First-principles data

With ωB97M-V//r2SCAN+rVV10, we obtain for the reaction Y* + Ga(CH3)3(g) → [1 Ga in Y's place]* + Y(CH3)3(g) at a top Y atom (originally bonded to 5 O) on bare bixbyite Y2O3(111) (1.94 nm² cell) (remark: not checked against measurements) a reaction energy of the conversion of 5.80 eV. Calculations on the gas-phase reaction [InH2Cl]2 → 2 InH2Cl with a collision-limit estimate on ωB97M(2)//PBE0-D3(BJ) (remark: not checked against measurements) yield a common logarithm of an upper bound on the high-pressure-limit rate constant in s⁻¹ at 200 °C of 3.3, a common logarithm of an upper bound on the high-pressure-limit rate constant in s⁻¹ at 300 °C of 5.8 and a common logarithm of an upper bound on the high-pressure-limit rate constant in s⁻¹ at 400 °C of 7.6. Calculations on the conversion of aqueous [Ga(C3H3O4)(H2O)5]²⁺ to [Ga(C3H2O4)(H2O)4]⁺ and H⁺ accompanied by loss of one H2O (ligand, in any protonation state: malonate) with DLPNO-CCSD(T)/CBS//B3LYP-D4 plus ωB97M-V/SMD solvation with no outer waters and a literature proton hydration energy (remark: the same calculation in ωB97M-V/SMD missed its lab check; the method's mean absolute error on like measurements is 4.4 log units) yield an acidity constant pK_a at 25 °C of -5.7. With CCSD(T)//ωB97X-D3(BJ), we obtain for the gas-phase ligand exchange Si(CH3)4 + SiH2Cl2 → SiCl(CH3)3 + SiH2ClCH3 (remark: not checked against measurements) an activation enthalpy ΔH‡ at 298 K for the singlet pathway from isolated reactants of 236.2 kJ mol⁻¹. With rev-vdW-DF2, we obtain for the reaction of adsorbed SiCl with adsorbed H to form adsorbed HCl and adsorbed Si on Si-terminated PtSi(011) (indexed with b < a < c) (remark: this method missed its lab check) an activation barrier from reactants adsorbed at infinite separation of 1.84 eV. Calculations on gas-phase ligand exchange between RhCl(PF3)2 and AlH(CH3)2 to form RhH(PF3)2 and Al(CH3)2Cl with ωB97X-D3(BJ) yield a newly formed Rh–H bond distance in product 1 of 1.63 angstrom, a Mayer bond order (MBO) of the newly formed Rh–H bond in the first product of 0.71, a Rh Hirshfeld charge (first product) of 0.07 e, a new Al–Cl bond length in the second product of 2.11 angstrom, an Al–Cl Mayer bond order in the second product (new bond) of 1.14 and a Hirshfeld (stockholder) charge on the second product's Al atom of 0.58 e. Calculations on N2O adsorbed on silicon (100)-(2×1) with one NH2 and one H on every dimer, the NH2 groups lined up on the same side of the row (coverage 0.85 per nm², reacted: split into N2 (unbound) and O (on Si), 1 N-O bond opened) with ωB97M-V//r2SCAN+rVV10 (remark: not checked against measurements; other products may be lower) yield an adsorption energy with surface reaction, referenced to the gas-phase molecule (exothermic negative) of -5.60 eV. With ωB97M-V/SMD//B3LYP-D4, we obtain for the third intermediate in the aqueous cleavage of the Si-N bond of Si(NH2)2(OH)-NHSiH3 (a cluster model of silicon nitride) by water (helped by NH4⁺) (3 further explicit waters, etchant at 1 mol/L, associative path; at this point: adduct) a Wiberg bond index (WBI) for the Si-N bond to the departing group of 0.37, an intrinsic atomic orbital partial charge on the central silicon atom of 1.76 e and a partial charge on the leaving nitrogen from intrinsic atomic orbital analysis of -0.93 e. Calculations on the reaction [C2H3O2]* + Hf(MeCp)2Me(OMe) → Me* + [C2H3O2]Hf(MeCp)2(OMe) (Hf(MeCp)2Me(OMe) = methoxo(methyl)bis(methylcyclopentadienyl)hafnium) at a full inhibitor layer of acetic acid (bound by AcOH + NH2* → C2H3O2* + NH3; 4.3 per nm²) on amorphous Si3N4 with 4.3 NH2 and 4.3 NH per nm² (1.16 nm² cell, gas at 10 Pa) with transition-state theory on ωB97M-V//r2SCAN+rVV10 (remark: not checked against measurements; an unconfirmed saddle; its edge-sharing tetrahedra may be unusually reactive; one patch of a glass that a learned potential made; the slab has a lower form; with estimated vibrations) yield a log10[k(250 °C)/s⁻¹] for the adsorbed precursor state reacting of -16.4. Calculations on SiH3SiH2 adsorbed on the Ru(0001) surface precovered with 11.8 × 10^14 O atoms/cm² (1.02 nm² cell) with rev-vdW-DF2 (remark: this method missed its lab check on clean surfaces; an adsorbate has partly split; an adsorbed state may be short-lived) yield a change in adsorption energy relative to the clean surface (positive = weaker binding) of 3.60 eV. With r2SCAN, we obtain for Ti on Zr's site in HfZrO4 (space group P21) (an ordered alloy) a QTAIM charge of the Ti atom with the defect in the +2 charge state of 2.33 e, a QTAIM charge of the Ti atom with the defect in the 0 charge state of 2.35 e, a QTAIM charge of the Ti atom with the defect in the -1 charge state of 2.06 e and a QTAIM charge of the Ti atom with the defect in the -2 charge state of 1.72 e. With ωB97M-V//ωB97X-D3(BJ), we obtain for gaseous CoCp(CO)(NH3) (name: ammine(carbonyl)(cyclopentadienyl)cobalt) (remark: a ground state's spin is unsure) a contribution of cobalt 3d atomic orbitals to the molecular orbital that loses an electron on vertical ionization of 44 %, a contribution of carbon 2p atomic orbitals to the molecular orbital that loses an electron on vertical ionization of 41 %, a contribution of nitrogen 2p atomic orbitals to the molecular orbital that loses an electron on vertical ionization of 5 % and an rms radius of the hole orbital for vertical ionization of 1.8 angstrom. With HSE06, we obtain for a C vacancy near the interface of SiO2 on 4H-SiC(11-20) (3.8 Å into the 4H-SiC from interface 2, at a site bonded to 4 Si) (remark: one site in one model; a metastable level; a nearby site is lower; a lower state of another sort isn't counted; includes a wider rearrangement of the stack; this method missed its lab check; includes rebonding) an optical charge-transition level from charge +1 to 0, relative to the 4H-SiC VBM of 2.27 eV, a Franck-Condon relaxation energy in charge state 0 after the vertical transition from +1 of 1.34 eV, an optical charge-transition level from charge 0 to +1, relative to the 4H-SiC VBM of 0.18 eV, a Franck-Condon relaxation energy in charge state +1 after the vertical transition from 0 of 0.75 eV and a mass-weighted structural difference between the equilibrium geometries in charge states +1 and 0 of 11.3 amu^½ Å. With r2SCAN+rVV10, we obtain for Si2Cl6 on hydroxylated α-quartz SiO2(0001) with 9.7 geminal (Q2) silanols per nm² (coverage 0.70 per nm², intact) (remark: this method missed its lab check) an Ead (negative values indicate attraction to the surface) of -0.55 eV. With DD-PBE0, we obtain for O_i in a-In-Ga-Zn-O (In:Ga:Zn = 1:1:2) (at a site where it rests at charge 0 as a peroxide ion, with O bonded to Ga at 2.13 Å, Zn at 2.16 Å, In at 2.22 Å, and O bonded to Ga at 1.91 Å, Zn at 2.10 Å, Zn at 2.11 Å) (remark: a learned potential made the glass; not checked against measurements, and a related check on crystals missed; a single hole may be bound too weakly; one site in one model) a (0/1-) thermodynamic transition level below the conduction band edge of 1.04 eV and a (0/1-) thermodynamic transition level above the valence band edge of 2.34 eV. Calculations on gaseous Rh(PF3)2 (name: bis(trifluorophosphine)rhodium) with binary-encounter-Bethe (BEB) theory on Hartree-Fock orbitals with an ωB97M-V threshold (remark: not checked against measurements; its ionization threshold is unsure; Hartree-Fock's electronic state may differ from DFT's) yield a Maxwell-averaged electron ionisation rate coefficient ⟨σv⟩ at Te = 2 eV of 3.3e-16 m³/s, a Maxwell-averaged electron ionisation rate coefficient ⟨σv⟩ at Te = 3 eV of 2.3e-15 m³/s, a Maxwell-averaged electron ionisation rate coefficient ⟨σv⟩ at Te = 5 eV of 1.5e-14 m³/s and a Maxwell-averaged electron ionisation rate coefficient ⟨σv⟩ at Te = 10 eV of 8.1e-14 m³/s. With scalar-relativistic r2SCAN, we obtain for an isolated pair of neutral Co and Bi atoms (lowest electronic state found, the interaction energy over the bare nuclei's repulsion) (remark: not checked against measurements) a Coulomb screening function at an internuclear distance of 0.8 Å of 0.0123 and a Coulomb screening function at an internuclear distance of 0.9 Å of 0.00855. With binary-encounter-Bethe (BEB) theory on Hartree-Fock orbitals with an ωB97M-V threshold, we obtain for gaseous Se(NMe2)(OH) (name: (dimethylamido)(hydroxo)selenium) (remark: not checked against measurements) a peak value of the total electron ionisation cross-section Q_ion of 13.0 Å² and an electron energy at the ionization cross section maximum of 76 eV. Calculations on the gas-phase ion-pair formation e⁻ + AlMe2(OMe) → AlMe2⁺ + OCH3⁻ + e⁻ with r2SCAN-D4//ωB97X-D3(BJ) (remark: not checked against measurements) yield a 0 K thermochemical limit for the reaction of 9.59 eV. With TASK on r2SCAN geometries, we obtain for the extrinsic stacking fault on (0001) in cadmium selenide (CdSe) (space group P63mc, #186) (repeated every 53 Å) (remark: not checked against measurements) a calculated band gap reduction of 0.035 eV, a VBM shift relative to the perfect crystal of 0.010 eV and a conduction band offset relative to the perfect crystal (positive upward) of -0.025 eV. Calculations on the surface reaction I2_ads → 2 I_ads at the Al/Ir-terminated (110) surface of IrAl with RPBE//rev-vdW-DF2 (remark: no saddle, as the path falls straight to the products; a reactant or product has no intact minimum) yield a maximum energy along the proposed reaction path, relative to the gas-phase reactant of -0.57 eV. With harmonic transition-state theory on optB88-vdW//rev-vdW-DF2, we obtain for the elementary step SiH2Br2* + * → SiH2Br* + Br* on W(110) (remark: the same calculation in rev-vdW-DF2 missed its lab check on barriers; it probably has a faster way to split; further bonds break past the saddle) a log10 of the forward rate constant in s⁻¹ at 200 °C of 11.8, a log10 of the forward rate constant in s⁻¹ at 300 °C of 12.0, a log10 of the forward rate constant in s⁻¹ at 400 °C of 12.1, a log10 of the site-normalized backward rate constant in s⁻¹ at unit coverages, 300 °C of 3.6 and a reactive sticking coefficient at 300 °C (log10) of 0.0. With LAK on r2SCAN geometries, we obtain for an O atom (bonded to 3 In and 1 Zn; 2.84 Å from the defect) at an O vacancy (charge +2; the missing O was bonded to 3 In and 1 Zn; nearest metals Zn at 2.1 Å, In at 2.2 Å, In at 2.3 Å, In at 2.3 Å and Ga at 3.4 Å) in amorphous oxide with a metal composition of In:Ga:Zn = 10:1:1 (remark: such values missed their lab check; a learned potential made the glass) a C_Q(¹⁷O) of 1.36 MHz. Calculations on AlMe3 adsorbed on bare Ge(100), with buckled dimers (p(2×2)) (coverage 0.78 per nm², intact) with RPBE-D3//r2SCAN+rVV10 (remark: the same calculation in r2SCAN+rVV10 missed its lab check; counts from the monomer, though the vapour can be largely dimers; at best metastable, as a reacted form is lower in r2SCAN+rVV10) yield an Ead (negative values indicate attraction to the surface) of -0.46 eV. Calculations on the TaN(10-11) surface reaction CH3C(CH3)CH3* → CH3C(CH2)CH3* + H* (ε phase, N-terminated slab) with harmonic transition-state theory on optB88-vdW//rev-vdW-DF2 (remark: the same calculation in rev-vdW-DF2 missed its lab check on barriers) yield a log10 of the forward rate constant in s⁻¹ at 200 °C of 12.5, a log10 of the forward rate constant in s⁻¹ at 300 °C of 12.6, a log10 of the forward rate constant in s⁻¹ at 400 °C of 12.7 and a log10 of the site-normalized backward rate constant in s⁻¹ at unit coverages, 300 °C of 2.5. Calculations on the point defect Cu_i in wurtzite gallium nitride (in its lowest form at each charge) with r2SCAN (remark: not checked against measurements) yield a lowest eigenvalue of the elastic dipole tensor in charge state +1, with the Fermi level at the VBM (positive for lattice expansion) of 11.4 eV, an elastic dipole P_mid (intermediate eigenvalue, positive for outward expansion of the crystal), charge +1, EF = VBM of 15.1 eV and a largest elastic dipole eigenvalue at charge +1, Fermi energy at the valence-band maximum (positive if the lattice expands) of 15.1 eV. Calculations on gaseous PdO2 (name: palladium dioxide) with ωB97M-V//ωB97X-D3(BJ) (remark: a ground state's spin is unsure; spin-contaminated) yield a Pd(4d) character of the attached electron's orbital at the anion's equilibrium geometry of 46 %, an O(2p) character of the attached electron's orbital at the anion's equilibrium geometry of 24 %, a Pd(5s) character of the attached electron's orbital at the anion's equilibrium geometry of 14 %, an excess-electron orbital weight outside the occupied free-atom shells (relaxed anion) of 15 % and a root-mean-square orbital radius r_rms of the excess electron (relaxed anion) of 1.5 angstrom. Calculations on a single manganese atom on the (110) face of molybdenum with transition-state theory on r2SCAN+rVV10 (remark: this method missed its lab check on barriers) yield a jump rate per path along the easiest diffusion direction at 25 °C of 5.9e+07 s⁻¹, a jump rate per path along the easiest diffusion direction at 100 °C of 4.9e+08 s⁻¹, a jump rate per path along the easiest diffusion direction at 250 °C of 5.4e+09 s⁻¹ and a jump rate per path along the easiest diffusion direction at 400 °C of 2.1e+10 s⁻¹. Calculations on GeO⁻ formation by electron attachment to gas-phase GeOI with loss of a neutral iodine atom with B2GP-PLYP-D3(BJ)//ωB97X-D3(BJ) (remark: not checked against measurements) yield a 0 K thermochemical limit for the reaction of 0.01 eV. Calculations on an isolated pair of neutral Ba and Ir atoms (lowest electronic state found, classical scattering by the repulsive part of the potential, by centre-of-mass energy) with scalar-relativistic PBE0 (remark: not checked against measurements) yield a momentum-transfer cross section at 100 eV of 5.53 Å², a momentum-transfer cross section at 300 eV of 3.78 Å², a momentum-transfer cross section at 1000 eV of 2.25 Å² and a momentum-transfer cross section at 3000 eV of 1.27 Å². With PBE0-D3(BJ), we obtain for gaseous WOCl4(SMe2) an electric dipole moment of 4.50 D, a HOMO level of -7.71 eV, a calculated HOMO–LUMO gap of 3.27 eV, a zero-point vibrational correction of 227.4 kJ mol⁻¹, a S⦵(298 K) of 506 J/(mol K) and a harmonic vibrational frequency of the most intense IR band of 366 1/cm. With optB88-vdW//rev-vdW-DF2, we obtain for the reaction Al(CH3)2ClF* + TaF4* → Ta(CH3)F4* + Al(CH3)ClF* on Al-terminated Al3Ta(110) (remark: this method puts whole depositions too far uphill) a reaction energy E_rxn, non-interacting separate adsorbates of -0.01 eV.